Simulation summary

## KAs4O6I (P6/mmm)
GGA-PBEsol results
incompressibility: 37 GPa

## ordered Ga0.125Al0.875As (P-4m2), under biaxial strain of +3% in the (001) plane, other dimensions fixed
r²SCAN results
average nearest-neighbour interatomic distance: 2.506 Å
shortest center-to-vertex distance in the Al coordination polyhedron: 2.505 Å
d_max from Al to its first coordination shell: 2.509 Å

## ordered Ge0.5Si0.5C (P-6m2), uniaxial [0001] strain of -0.5%
PBE+D3(BJ) results
lattice parameter along the a axis: 3.161 Å
lattice parameter c: 6.655 Å
density: 3.597 g cm⁻³
average nearest-neighbour interatomic distance: 1.825 Å
shortest center-to-vertex distance in the Si coordination polyhedron: 1.825 Å
d_max from Si to its first coordination shell: 1.825 Å

## Pb2O3 (Cmcm), uniaxial [100] strain of -1%
GGA-PBEsol results
orientationally averaged effective hole mass (harmonic average): 1.267 m₀
strain energy: 1.032 meV/atom
uniaxial tensile stress (negative in compression): -1.983 GPa

## GeSi2O6 (C222), uniaxial [001] strain of -1.5%
GGA-PBEsol results
strain energy: 0.721 meV/atom
uniaxial tensile stress (negative in compression): -1.002 GPa

## InGaB2N4 (P3m1)
HSE results
calculated minimum direct energy gap: 2.020 eV

## Sn4Ge3Si3 (Imm2)
PET-OMAD-S (machine-learned potential) results
ΔHf: 0.1 eV per atom

## Hf2ZrSnS8 (P2/m), +3.6% (001) biaxial strain
vdW-DF-cx results
calculated band-gap energy: 0.0 eV

## InS (P-6m2)
PBE+D3(BJ) results
ΔHf: -0.6 eV per atom
measured: InS (Pnnm): formation enthalpy = -32 kcal/mol (298 K)

## ZrTiSe4, sheet
HSE03 results
remark: doubtful: the step to a band edge, which was taken from another method's bands, may not hold here
calculated minimum direct energy gap: 0.239 eV

## Ba2CrO4 (Pnma)
r²SCAN results
max. atomic spin moment ms: 1.820 Bohr magnetons

## Ni2PtPd (P4/mmm)
GGA-PBEsol results
D(E) averaged from about 0.2 eV below to about 0.2 eV above EF: 1.553 states/eV per atom
Fermi velocity averaged over the Fermi surface: 2.632 10⁵ m/s
degree of spin polarisation around EF: -68.49 %
max. atomic spin moment ms: 0.823 Bohr magnetons